formula; symmetry; method; remark; result; lab value
K2(H6TeO6)(NO3)2·2H2O; P21/c, monoclinic; r2SCAN shifted to the HSE06 gap; -; "refractive index at long wavelengths 1.55; electronic permittivity 2.39; refractive index at 589 nm 1.56; birefringence at long wavelengths 0.157; birefringence at 589 nm 0.167; Abbe number 51"; -
Ag3NbCl8; C222, orthorhombic; r2SCAN+rVV10 shifted to the HSE06 gap; -; "refractive index at long wavelengths 2.20; electronic permittivity 4.85; refractive index at 589 nm 2.72; birefringence at long wavelengths 0.215; birefringence at 589 nm 0.989; onset of direct absorption at 1 per μm 1.96 eV"; -
TlMg4Mn6O15; R32, rhombohedral; r2SCAN+U shifted to the HSE06 gap; -; "refractive index at long wavelengths 2.40; electronic permittivity 5.75; refractive index at 589 nm 2.84; birefringence at long wavelengths 0.040; birefringence at 589 nm 0.144; onset of direct absorption at 1 per μm 2.29 eV"; -
PbGa2I2Br2; C2/m, monoclinic; r2SCAN shifted to the HSE06 gap+SOC; -; "refractive index at long wavelengths 2.52; electronic permittivity 6.33; refractive index at 589 nm 2.86; birefringence at long wavelengths 0.190; birefringence at 589 nm 0.332; onset of direct absorption at 1 per μm 2.50 eV"; -
CsCuInP6O18; P-1, triclinic; r2SCAN shifted to the HSE06 gap; -; "refractive index at long wavelengths 1.52; electronic permittivity 2.31; refractive index at 589 nm 1.53; birefringence at long wavelengths 0.033; birefringence at 589 nm 0.035; Abbe number 89"; -
Cs4Ac3BiS8; R-3m, rhombohedral; r2SCAN+rVV10 shifted to the HSE06 gap; -; "refractive index at long wavelengths 2.22; electronic permittivity 4.91; refractive index at 589 nm 2.34; birefringence at long wavelengths 0.094; birefringence at 589 nm 0.122; Abbe number 13"; -
Ba3NpTi2O9; P-3m1; r2SCAN shifted to the HSE06 gap; -; "refractive index at long wavelengths 2.24; electronic permittivity 5.02; refractive index at 589 nm 2.41; birefringence at long wavelengths 0.022; birefringence at 589 nm 0.057; onset of direct absorption at 1 per μm 2.50 eV"; -
KTl2Sn2Br7; Imm2, orthorhombic; r2SCAN+rVV10 shifted to the HSE06 gap; -; "refractive index at long wavelengths 2.23; electronic permittivity 4.98; refractive index at 589 nm 2.59; birefringence at long wavelengths 0.234; birefringence at 589 nm 0.617; onset of direct absorption at 1 per μm 2.27 eV"; -
Ba6AsP2Cl3; C2/m, monoclinic; r2SCAN+rVV10 shifted to the HSE06 gap; -; "refractive index at long wavelengths 2.33; electronic permittivity 5.45; refractive index at 589 nm 2.68; birefringence at long wavelengths 0.016; birefringence at 589 nm 0.008; onset of direct absorption at 1 per μm 1.81 eV"; -
Na5ClF4; C2/m, monoclinic; r2SCAN shifted to the HSE06 gap; -; "refractive index at long wavelengths 1.41; electronic permittivity 1.98; refractive index at 589 nm 1.42; birefringence at long wavelengths 0.007; birefringence at 589 nm 0.008; Abbe number 68"; -
Fr2LiDyI6; Fm-3m, cubic; r2SCAN+rVV10 shifted to the HSE06 gap; 4f levels left out; "refractive index at long wavelengths 1.97; electronic permittivity 3.89; refractive index at 589 nm 2.04; Abbe number 20; onset of direct absorption at 1 per μm 4.25 eV; calculated onset above band gap 0.18 eV"; -
RbGeVSe3; P21/m, monoclinic; r2SCAN+rVV10 shifted to the HSE06 gap; -; "refractive index at long wavelengths 3.58; electronic permittivity 12.8; refractive index at 589 nm 2.83; birefringence at long wavelengths 1.424; birefringence at 589 nm 0.192; onset of direct absorption at 1 per μm 0.27 eV"; -
CrBr2Cl; C2/m, monoclinic; r2SCAN+U+rVV10 shifted to the HSE06 gap; -; "refractive index at long wavelengths 2.11; electronic permittivity 4.47; refractive index at 589 nm 2.23; birefringence at long wavelengths 0.144; birefringence at 589 nm 0.191; Abbe number 12"; -
Ca2SiF8; C2/m; r2SCAN shifted to the HSE06 gap; -; "refractive index at long wavelengths 1.43; electronic permittivity 2.04; refractive index at 589 nm 1.43; birefringence at long wavelengths 0.024; birefringence at 589 nm 0.025; Abbe number 120"; -
C2H12Cl2N8O10Sr; P-1, triclinic; r2SCAN+rVV10 shifted to the HSE06 gap; -; "refractive index at long wavelengths 1.59; electronic permittivity 2.52; refractive index at 589 nm 1.60; birefringence at long wavelengths 0.064; birefringence at 589 nm 0.068; Abbe number 64"; -
CO2; P42/mnm, tetragonal; r2SCAN+rVV10 shifted to the HSE06 gap; -; "refractive index at long wavelengths 1.51; electronic permittivity 2.29; refractive index at 589 nm 1.52; birefringence at long wavelengths 0.251; birefringence at 589 nm 0.260; Abbe number 68"; CO2 (solid, Pa-3): refractive index = 1.41 (at 589 nm)